1. (0001)-oriented 4H-SiC whose topmost Si atoms each carry one OH, reaction O-H* + MoOCl4 → O-MoOCl3* + HCl, 0.98 nm² of surface per supercell: r2SCAN+rVV10 (remark: this method missed its lab check on barriers; a higher saddle may lie on the way; on the hexagonally stacked one of this polytype's two terraces) saddle-point energy relative to the isolated reactants 0.58 eV
2. InGaZnO₄ in the amorphous phase, O atom (bonded to 1 In, 1 Ga and 1 Zn; 3.09 Å from the defect) at interstitial H (charge +1; as a hydroxyl; nearest metals Zn at 2.3 Å, Ga at 2.4 Å, Zn at 2.8 Å, In at 3.0 Å and Ga at 3.1 Å): DFT-r2SCAN (remark: not checked against measurements; a learned potential made the glass; the structure isn't a minimum in HSE06; includes a lasting rearrangement of the glass; without the cell's charged background, about 0.2 eV higher per unit of positive charge; with the core hole its sign may differ) O 1s binding energy shift in the initial-state approximation, relative to the O mean in the pristine film 0.07 eV, initial-state ΔBE(O 1s) vs. the same atom without the defect 0.14 eV
3. interstitial F atom in the subsurface layers of the Al/Ni-terminated NiAl(110) slab, F coverage of 1.4 atoms/nm², most favorable site 2.15 to 4.3 Å beneath the surface: rev-vdW-DF2 F vibrational frequency (lowest of three modes, frozen lattice) 270 cm⁻¹, F vib. freq. (fixed host, 2nd highest of 3 modes) 302 cm⁻¹, highest of three vibrational eigenfrequencies with only the F atom free to move 423 cm⁻¹
4. gas-phase dissociative electron attachment e⁻ + HfH(vinyl)3 → HfH(vinyl)2⁻ (rearranged) + C2H3: CCSD(T)//ωB97X-D3(BJ) (remark: not checked against measurements) thermodynamic threshold energy at 0 K 2.99 eV
5. amorphous In-Ga-Zn oxide (In:Ga:Zn = 1:3:6), O atom (neighbours Ga at 1.84 Å (which has 4 O), Ga at 1.87 Å (4 O), Zn at 2.01 Å (5 O)), defect-free, quenched sample 1, 1 eV broadening, energy scale calibrated to ZnO's measured peak: r2SCAN with a full core hole (remark: not checked against measurements; a learned potential made the glass) cross section at the 1st of 4 maxima in the O K-edge NEXAFS spectrum 0.91 Mb, O K-edge XANES peak height (absolute cross section, 2nd of 4 peaks) 1.02 Mb, peak absorption cross section σ_peak at the oxygen K edge (3rd peak out of 4) 0.73 Mb, absolute height of the 4th of 4 oxygen K-edge XAS peaks 0.46 Mb
6. clean Si(100)-p(2×2) with buckled dimers, C atom (bonded to 2 H and O, and to Si of the surface) of intact adsorbed HCHO, adsorbed at a surface density of 0.85 × 10¹⁴ per cm²: r2SCAN ΔSCF on r2SCAN+rVV10 geometries C 1s BE (vs. E_vac of the adsorbate-free surface, one-point calibration to experiment) 290.17 eV
7. cyclo[CH(O)CHCHCHCHCH](ads) on Rh(211): rev-vdW-DF2 Bader charge on the adsorbate (net) -0.52 e, Δφ on adsorption at 1.07 nm² per adsorbate -0.49 eV, highest harmonic wavenumber of the adsorbate 3037 cm⁻¹
8. monoclinic HfO2 (P21/c), La on Hf's site next to interstitial H, charge +1, spin 1/2, about C1 symmetry, nucleus: O with 1 O at 2.09 Å and 4 Hf at 2.20 to 2.47 Å, 2.09 Å from the atom with the most spin: DD-PBE0 on HSE06 geometries ¹⁷O isotropic hyperfine coupling constant -72.4 MHz, ¹⁷O dipolar hyperfine coupling T (A∥ = a_iso + 2T) -73.4 MHz, CQ(¹⁷O) -7.11 MHz, net unpaired spin inside the atomic Voronoi polyhedron 0.451 electrons
9. Si₂Cl₆ on Ru(0001) precovered with 0.25 ML O in hcp sites, (2×2) cell, coverage 0.99 per nm², reacted: split into Si2Cl4 (on O and Ru) and 2 × Cl (on Ru), 2 Si-Cl bonds opened: rev-vdW-DF2 (remark: not checked against measurements; other products may be lower) ΔE_ads, reactive, from the gas phase (exothermic < 0) -3.59 eV
10. H2 adsorbed on Mo/Si-terminated tetragonal MoSi2(110): RPBE//rev-vdW-DF2 (remark: the same calculation in rev-vdW-DF2 missed its lab check) adsorption energy E_ads (negative = bound) -0.38 eV
11. Ge–H bond cleavage in the germanium cluster model GeH(GeH₃)₂-H by OH⁻ in aqueous solution, 3 extra explicit H2O, [etchant] = 1 M, direct, adduct-free alternative to the lowest pathway found: ωB97M-V/C-PCM//B3LYP-D4 (remark: this method missed its lab check; ωB97M-V's barriers for Ge and SiGe are far above those from measured etch rates) largest free energy barrier at 25 °C measured from the reactants or any preceding minimum 130.6 kJ/mol
12. electron-impact dissociative attachment of CrO₃ gas forming CrO₂ and O⁻: CCSD(T)//ωB97X-D3(BJ) (remark: not checked against measurements; some of this molecule's thresholds have a large triples correction) thermodynamic threshold energy at 0 K 3.49 eV
13. elemental silver (Fm-3m), free-standing (111) nanofilm (thickness 4.98 nm), 21-atomic-layer-thick film: PBEsol on rescaled r2SCAN geometries N(EF) 0.268 states/(eV atom)
14. gas-phase dissociation GeH2MeCl → GeH2Cl + CH3: PBE0-D3(BJ)//ωB97X-D3(BJ) (remark: not checked against measurements) 0 K bond dissociation energy 3.29 eV
15. interstitial H in non-crystalline Ga-Zn oxide of metal ratio Ga:Zn = 1:2, site mean: HISS (remark: a learned potential made the glass; not checked against measurements; some of its traps are shallow in r2SCAN, and may ionise in a larger cell) transition level (-1/+1) below Ec -0.05 eV, Ec − E(+1/-1), both charge states taken after any downhill hop -0.03 eV
16. dissociation of adsorbed SiCl into adsorbed Cl and adsorbed Si on the Si-terminated CoSi₂(111) surface: harmonic transition-state theory on RPBE//rev-vdW-DF2 lg(k_fwd/s⁻¹) at 200 °C 3.3, lg(k_fwd/s⁻¹) at 300 °C 5.0, lg(k_fwd/s⁻¹) at 400 °C 6.2, log10 of the reverse rate constant in s⁻¹ at 300 °C, per site at unit coverages 9.0